Crystal & Symmetry & System & Functional & Distance between the Ta-Al neighbours that the load stretches most (at 0% shear strain) [Å] & Distance between the Ta-Al neighbours that the load stretches most (at 1.4% shear strain) [Å] & Distance between the Ta-Al neighbours that the load stretches most (at 3.5% shear strain) [Å] & Distance between the Ta-Al neighbours that the load stretches most (at 7% shear strain) [Å] & Distance between the Ta-Al neighbours that the load stretches most (at 10.5% shear strain) [Å] & Distance between the Ta-Al neighbours that the load stretches most (at 14% shear strain) [Å] \\
\hline
TaAl3 & I4/mmm & D022 structure, under a constant hydrostatic pressure of 4 GPa, in shear on (001) along [010], other stresses relaxed, stress and strain counted from the hydrostatic state & r2SCAN meta-GGA & 2.835 & 2.857 & 2.892 & 2.955 & 3.026 & 3.104 \\